{"compound": "clean tungsten (110) surface", "system": "reaction Mo(C6H6)2 → C12H11Mo* + H* (by C-H scission) at a full inhibitor layer of acetic acid (bound by AcOH → C2H3O2* + ½ H2; 7.4 per nm²), 1.48 nm² surface unit cell", "method": "r²SCAN+rVV10", "remark": "not checked against measurements; from a constrained structure, not a true saddle; the inhibitors move aside, over an unknown barrier", "activation barrier (from the adsorbed state) [eV]": 6.87}
{"compound": "pristine (100) surface of TiN", "system": "reaction MoO2Cl2 → MoO2Cl* + Cl* at a full inhibitor layer of hexamethyldisilazane (bound by SiMe3(NHSiMe3) → Si2C6H18N* + ½ H2; 1.7 per nm²), less one molecule per cell,, 1.78 nm² supercell, gas pressure 10 Pa", "method": "transition-state theory on rev-vdW-DF2//r²SCAN+rVV10", "remark": "not checked against measurements; its electronic state is in doubt; the product can fall back, so it assumes a further step that takes 1 s; with estimated vibrations", "log10 of the net rate per site in s⁻¹, ignoring competing reactions (250 °C)": -4.0, "log10 of the net rate per site in s⁻¹, ignoring competing reactions (400 °C)": -2.9, "log10 of the net rate per site in s⁻¹, ignoring competing reactions (550 °C)": -2.2}